Calculated properties

Task: estimate the HSE06 result for Ta₈Ir (I4/mmm, No. 139).
Answer: DOS near E_F (about ±0.2 eV) 0.746 states/eV per atom

Q: What does r2SCAN give for La2FeZnO6 (R-3) (at 20 GPa)?
A: The magnetization M is 0.4 μ_B/atom.

Q: What does PET-MAD-S 1.6 (machine-learned potential) give for ordered In₀.₅Ga₀.₅S₀.₅Te₀.₂₅Se₀.₂₅ (Pm, No. 6) (remark: doubtful: it relaxed to a cell whose proportions differ from the given one's by over 8%)?
A: The E_f is -0.6 eV atom⁻¹.

Task: estimate the MACE-MPA-0 (machine-learned potential) result for B₃PAsSb (P3m1, No. 156).
Answer: lowest ω_opt(Γ) (< 0 if imaginary) 90.51 cm^-1

Q: What does PBE0 give for CaPN (P2₁/m, No. 11)?
A: The theoretical lowest direct band-gap energy E_dir is 0.203 eV.

Q: What does r2SCAN give for ordered K₀.₇₅Rb₀.₂₅ClF (Amm2, No. 38)?
A: The volume per atom is 23 Å^3/atom.

Task: estimate the PBEsol result for Cr₂IrRh (P4/mmm, No. 123).
Answer: volume per atom 13 Å^3/atom

Q: What does r2SCAN give for Ta₂Si₃C₅ (P3m1, No. 156) (-2.25% strain applied along the [0001] axis) (remark: without LO-TO splitting)?
A: The top zone-centre optical mode is 851 cm^-1.